Calculated properties

NiFe2(PO4)2 in P21/c by r2SCAN+U shifted to the HSE06 gap => n(0) 1.75, ε_∞ 3.05, refractive index at a wavelength of 589 nm 1.77, birefringence Δn at long wavelengths 0.056, optical birefringence at 589 nm 0.060, V_d 45
Rh₃PdSn₂ in No. 26 by r²SCAN => real part of the relative permittivity at 633 nm -3.9, imaginary part of the dielectric function at 633 nm 19
Fe₃IBr₇ in No. 1 by r2SCAN+U+rVV10 => mean net atomic charge of Fe from Bader analysis 1.35 e, mean net atomic charge of I from Bader analysis -0.32 e, mean net atomic charge of Br from Bader analysis -0.53 e
C₂₉H₂₈O₄ in No. 82 by r2SCAN+rVV10 => 2p-projected electron count per C site in the occupied bands 2.8, C 2p-band center vs. VBM (occupied states) -4.70 eV, 1s-projected electron count per H site in the occupied bands 0.7, H 1s-band center vs. VBM (occupied states) -5.51 eV, 2p-projected electron count per O site in the occupied bands 4.2, O 2p-band center vs. VBM (occupied states) -4.51 eV
Zr₂PbC MAX phase by r²SCAN => elastic shear modulus 76.1 GPa, Young's modulus E 190 GPa, Poisson's ratio σ 0.25, density 8.93 g/cm³, bulk modulus (K) 125 GPa, elastic anisotropy (universal index) 0.01 [expt.: density 9.2 g/cm³ (M2AX (211 MAX phase), theoretical density from lattice parameters)]
TlHgPuCl6 in P-31c by r2SCAN+U => 6s-projected electron count per Tl site in the occupied bands 2.0, Tl 6s-band center vs. VBM (occupied states) -3.61 eV, 6p-projected electron count per Tl site in the occupied bands 0.6, 5d-projected electron count per Hg site in the occupied bands 10, Hg 5d-band center vs. VBM (occupied states) -6.18 eV, 6d-projected electron count per Pu site in the occupied bands 1.7
Ag₂ThF₆ in No. 71 by r²SCAN => electron effective mass m* 0.58 m₀
chalcopyrite CdGeP₂ in No. 122 by HSE => computed band gap 1.67 eV [expt.: band gap 1.8 eV (chalcopyrite, 298 K)]